[r2SCAN+rVV10] UO₂Cl [Cmcm, #63]: incompressibility = 53 GPa
[DFT-PBE] InGaO3 [P63/mmc]: incompressibility = 169 GPa
[r2SCAN+U] CoFeO2(OH)2 [P21/c]: incompressibility = 184 GPa
[r2SCAN+rVV10] TlCuTe [Pnma, #62]: incompressibility = 51 GPa
[DFT-r2SCAN] Hf₄SnB₂Te [P6̄m2, #187]: incompressibility = 125 GPa
[r2SCAN+rVV10] Ag₂CdSnS₄ [Pc, #7]: incompressibility = 59 GPa
[r2SCAN+rVV10] CsLiHg2Br6 [I4/mcm]: incompressibility = 9 GPa
[r2SCAN+rVV10] RbTi₃O₅N [Immm, #71]: incompressibility = 82 GPa
[DFT-PBE] TaBe₃ [R3̄m, #166]: incompressibility = 165 GPa
[DFT-r2SCAN] sodium cyanamide (Na₂CN₂) [C2/m, #12]: incompressibility = 47 GPa
[DFT-PBE] CsCl-type GdZn: incompressibility = 54 GPa
[DFT-r2SCAN] CeIrPt₂ [P4/mmm, #123]: incompressibility = 204 GPa
[DFT-r2SCAN] Pd₂Cu₂Au [P4/nmm, #129]: incompressibility = 169 GPa
[DFT-PBE] TiB₄ [Cmcm, #63]: incompressibility = 246 GPa
[r2SCAN+rVV10] sodium aluminum tetrafluoride (NaAlF₄) [Cmcm, #63]: incompressibility = 77 GPa
[DFT-r2SCAN] LaIrAsO [P4/nmm, #129]: incompressibility = 112 GPa
[DFT-PBE] Y₂Cu₉Al₈ [R3̄m, #166]: incompressibility = 108 GPa
[r2SCAN+rVV10] SrSb2 [P21/m]: incompressibility = 37 GPa
[DFT-PBE] Hf₃TiNi₂ [Fmm2, #42]: incompressibility = 133 GPa
[DFT-r2SCAN] OsSbAs [P2₁2₁2₁, #19]: incompressibility = 156 GPa
[DFT-PBE] C15b AuBe₅: incompressibility = 140 GPa
[DFT-PBE] SmRu [Pm3̄m, #221]: incompressibility = 107 GPa
[DFT-r2SCAN] palladium difluoride (PdF₂) [I4₁/amd, #141]: incompressibility = 61 GPa
[r2SCAN+rVV10] antimony selenide bromide (SbSeBr) [Pnma, #62]: incompressibility = 22 GPa
[DFT-PBE] ZrGa₂ [Cmmm, #65]: incompressibility = 101 GPa
[DFT-r2SCAN] Gd3Rh2IrSn3 [P-62m]: incompressibility = 117 GPa
[DFT-r2SCAN] Pa₂TcCu [Fm3̄m, #225]: incompressibility = 135 GPa
[DFT-PBE] C15 EuPt₂: incompressibility = 134 GPa
[DFT-r2SCAN] SrHBr [P4/nmm]: incompressibility = 36 GPa
[r2SCAN+rVV10] BaYCuS₃ [Cmcm, #63]: incompressibility = 62 GPa
[DFT-r2SCAN] Sc₃Pd₂Au₅Zn₄ [R3̄m, #166]: incompressibility = 126 GPa
[DFT-r2SCAN] YAu₃ [Pmmn, #59]: incompressibility = 112 GPa